Computed values

crystal & space group & system & theory & remark & result \\
\hline
Zr$_4$C$_5$ & I4/m & - & HSE06 hybrid DFT & - & lowest zone-center optical phonon frequency (negative if imaginary) 176.8 cm-1 \\
Ta$_3$GaC & Cmcm & - & PET-OMAD-S (machine-learned potential) & - & lowest zone-center optical phonon frequency (negative if imaginary) 83.71 cm-1 \\
MnFe$_2$Si & Fm$\bar{3}$m & +1.2% shear strain between [110] and [001] & r2SCAN meta-GGA & - & mean NN distance 2.388 Å; min. Mn–1NN distance 2.391 Å; d$_{max}$ from Mn to its first coordination shell 2.413 Å \\
RbBrF$_6$ & R$\bar{3}$m & on the lattice of KBrF6 & DD-RSH-CAM & - & computed minimum direct band gap 7.928 eV \\
Sn$_3$Pb$_3$S$_2$Se$_4$ & C2 & -1% biaxial strain in the (010) plane & r2SCAN+SOC & - & energy difference ΔE with respect to the unstrained lattice 1.578 meV atom⁻¹; average in-plane stress (σ$_{xx}$ + σ$_{yy}$)/2 (tensile > 0) -0.938 GPa \\
AgMn$_2$GaTe$_4$ & I$\bar{4}$2m & - & HSE06 hybrid DFT & not the ground state & magnetic moment per atom 1.2 μB per atom \\
Ni$_4$PdPt$_3$ & I4/mmm & - & HSEsol & - & mean atomic volume 13 Å^3/atom \\
Ta$_3$MoN$_4$ & P$\bar{6}$m2 & - & PET-OMAD-S (machine-learned potential) & without LO-TO splitting & highest Γ-point phonon frequency 590 cm-1 \\
Mg$_2$YNbO$_6$ & R3 & - & WC & - & electron effective mass m* 1.99 m₀ \\
InGa$_5$AlP$_7$ & R3m & - & r2SCAN0+SOC & - & computed minimum direct band gap 2.966 eV \\
K$_2$TaNbO$_6$ & Imm2 & -1% biaxial strain in the (010) plane & MACE-MPA-0 (machine-learned potential) & doubtful: the cell's symmetry or starting geometry may have kept it from a lower structure & energy difference ΔE with respect to the unstrained lattice 1.676 meV atom⁻¹; average in-plane stress (σ$_{xx}$ + σ$_{yy}$)/2 (tensile > 0) -2.098 GPa \\
RbMgN$_3$O$_6$ & R3 & on the lattice of CsMgN3O6 & PBE0 & - & computed bandgap 5.5 eV \\
CsTiO$_6$Cl & P312 & - & GGA-PBEsol & without LO-TO splitting & highest Γ-point phonon frequency 741 cm-1 \\
Ba2Ag3Ga & Pmm2 & - & AM05 & - & enthalpy of formation -0.3 eV atom⁻¹ \\
NbNiB4 & Cmmm & - & r2SCAN meta-GGA & - & mean atomic volume 8 Å^3/atom \\
Ag$_4$SnBi & F$\bar{4}$3m & - & HISS & - & computed bandgap 0.0 eV \\
Cs2WOCl5 & I4mm & - & r2SCAN meta-GGA & - & density ρ 3.965 g/cm³; mean NN distance 2.524 Å; unit-cell parameter a 7.149 Å; lattice constant c 10.54 Å; mean bond length between the Cs site and its 12 nearest neighbours 3.641 Å \\
Zr3TiSe8 & R-3m & - & rVV10 & without LO-TO splitting & highest Γ-point phonon frequency 252 cm-1 \\
BaSrNi$_2$Ru$_2$Ge$_4$ & C222 & on the lattice of BaCaNi2Ru2Ge4 & r2SCAN meta-GGA & - & mean NN distance 2.566 Å; mean bond length between the Sr site and its 16 nearest neighbours 3.387 Å \\
Ca$_4$Bi$_6$O$_{13}$ & Amm2 & - & GGA-PBEsol & - & mean atomic volume 16 Å^3/atom \\
CsCl-type MnRh & - & - & DFT-LDA & - & magnetic moment per atom 2.0 μB per atom \\
Ba$_2$H$_3$Cl & P$\bar{3}$m1 & - & SevenNet-0 (machine-learned potential) & - & Hill shear modulus 19.45 GPa; Hill-averaged Young's modulus 50.70 GPa; C11 65.28 GPa; C12 32.34 GPa; C13 27.92 GPa; C33 81.19 GPa \\
LaIr$_2$Al$_3$ & P6/mmm & - & MACE-MPA-0 (machine-learned potential) & - & enthalpy of formation -0.8 eV atom⁻¹ \\
Ga$_2$Te$_5$ & I4/m & +2.4% shear strain between [001] and [110] & r2SCAN meta-GGA & - & lowest zone-center optical phonon frequency (negative if imaginary) 65.82 cm-1; relative permittivity ε$_r$ (electronic contribution, averaged over directions) 12.09; static refractive index n(0) averaged over directions 3.477 \\